At the HISS + transition-state theory with a kT/h prefactor level, a Si dangling bond (backed by two Si and one Ge, a model of the Pb1 centre) near the interface of SiO2 on Si0.5Ge0.5(001) strained to Si (1.0 Å into the Si0.5Ge0.5 from interface 1, total charge 0, reaction: Si-H → H in one of that atom's back bonds) (remark: one path at one site in one model; the same calculation in HSE06 missed its lab check) shows a log10 of the zero-point-corrected forward rate per second (at 125 °C) of -13.4 and a log10 of the zero-point-corrected forward rate per second (at 400 °C) of -2.4.
According to RPBE//rev-vdW-DF2, the reaction Rh(cod)(Cp)* → Rh(cod)* + (Cp)* on Rh(111) precovered with 5.7 NH per nm² (1.57 nm² cell, cod: 1,5-cyclooctadiene) (remark: the barrier may be too high, as the path starts above the reactants' lowest state; a lower path may have been missed; the reactant is unbound in this method, so this means little) has an activation barrier from the adsorbed reactant of 3.04 eV.